formula & case & method & remark & result \\
\hline
vacuum-separated HfO2 (100) slab containing 6 cation layers and constructed from the monoclinic structure (space group P21/c) & 1 HCl adsorbed on each surface per 27 Å² cell & r2SCAN+rVV10 & the same calculation in HSE06 missed its lab check; sensitive to the arrangement of H; the k-mesh can miss a band edge & E_vac − E_VBM(bulk) averaged over both surfaces 8.71 eV \\
a free-standing (001) film of 6 cation layers cut from monoclinic (P21/c) ZrO2 & with 1 × (O added as a peroxide) on each face per 27 Å² cell & r2SCAN+rVV10 & not checked against measurements; the k-mesh can miss a band edge & ionisation energy (mean of both faces) 7.00 eV; electron affinity referenced to the mean vacuum level of the two surfaces 3.20 eV; computed energy gap (counting any surface states) 3.80 eV \\